When CaPbF4 (space group P4/mmm) is calculated with r2SCAN meta-GGA, the strain at the best match to Si(001) that keeps its symmetry is 3.5 %, the smallest cell that fits Si(001) within 2% is 148 Å², the strain at the best simple match to Si(001) that keeps its symmetry is 3.5 % and the strain at the best simple match to Si(001) is 3.5 %.
When MgSnP2 (space group I-42d) is calculated with r2SCAN meta-GGA, the strain at the best match to Si(001) that keeps its symmetry is 7.7 %, the strain at the best simple match to Si(001) that keeps its symmetry is 7.73 % and the strain at the best simple match to Si(001) is 7.7 %.